compound & symmetry & method & largest local magnetic moment (spin contribution) [Bohr magnetons] \\
\hline
copper metasilicate & Ibam & PBE+D4+U & 0.780 \\
Y₆PtNi₁₂Au₄ & Im3̄m & GGA-PBE & 0.000 \\